DFT results

4H-silicon carbide, Mg_Si-Si_C pair, polytype 4H, total charge Q = -1, local symmetry C_3v by RPBE at r²SCAN's lattice → interatomic distance d_Mg–C from the defect Mg, averaged over 3 adjacent C atoms 2.035 Å